First-principles data

compound, case, method, remark, nearest-neighbor distance from the molecule's S to surface Ge [angstrom]
(2×1)-reconstructed Si₀.₅Ge₀.₅(100) with each dimer atom capped by one H, "butanethiol adsorbed, 1.22 nm² of surface per supercell", r2SCAN+rVV10, one random arrangement of the alloy, 3.76